{"compound": "monoclinic HfO2", "space_group": "P21/c", "system": "N on O's site next to interstitial H, on the O site with 3 Hf neighbours at a mean 2.08 Å, net spin 1 μB at charge +3 and 0 μB at charge +2, in a metastable form at charge +2", "method": "DD-r2SCAN", "remark": "one charge is never the lowest (negative U); it has rearranged away from the named sites; the pair isn't bound at some charges; such values missed their lab check", "relaxation energy (charge +3, from the geometry of charge +2) [eV]": 1.76, "Huang Rhys factor (charge +3, from the geometry of charge +2)": 67, "effective phonon energy (charge +3, along the +3/+2 configuration coordinate) [meV]": 23, "relaxation energy (charge +2, from the geometry of charge +3) [eV]": 1.35, "Huang Rhys factor (charge +2, from the geometry of charge +3)": 48, "effective phonon energy (charge +2, along the +3/+2 configuration coordinate) [meV]": 24}